| formula | method | remark | activation barrier from the adsorbed reactant [eV] |
|---|---|---|---|
| cyclo[CH(O)CHCHCHCH]* → C5H5* + O* on the Ru(10-15) surface | optB88-vdW//rev-vdW-DF2 | the same calculation in rev-vdW-DF2 missed its lab check | 0.19 |